Calculated properties

At the PET-OMat-S (machine-learned potential) level, UNi2Ge2 (space group I4/mmm) (+2% biaxial strain in the (100) plane) shows an energy relative to the unstrained cell of 6.436 meV/atom and a mean in-plane stress, positive in tension of 3.175 GPa.
At the HSE06 level, Ba3PtPd8 (space group R-3m) shows a computed band gap of 0.00 eV.
According to HSE06, CaV2O6 (space group C2/m) (+2.4% biaxial strain in the (001) plane) has a computed smallest direct gap of 4.570 eV, an energy relative to the unstrained cell of 4.141 meV/atom and a mean in-plane stress, positive in tension of 1.932 GPa.
According to HSE12, Rb2CaHgF6 (space group Fm-3m) has a computed smallest direct gap of 6.200 eV.